Computed values

* MgZnO₂ (P3̄m1), under uniaxial strain of -0.5% in the [0001] direction: PET-OMat-S (machine-learned potential) E_strained − E_unstrained 0.209 meV per atom, applied uniaxial stress (σ > 0 for tension) -1.324 GPa
* hcp Cd (P6₃/mmc), under uniaxial strain of -1.5% in the [112̄0] direction: r2SCAN (remark: doubtful: the k-mesh, or the interpolation on it, may be too coarse) E_strained − E_unstrained 0.152 meV per atom, applied uniaxial stress (σ > 0 for tension) -0.530 GPa